compound  symmetry  functional  result
FeCaSbO5  C2/c, #15  hybrid DFT (HSE06)  sizes of the largest moments within atomic spheres (Fe) 3.81 μB; sizes of the largest moments within atomic spheres (O) 0.14 μB
MgMn5Br12  C2/m  hybrid DFT (HSE06)  sizes of the largest moments within atomic spheres (Mn) 4.57 μB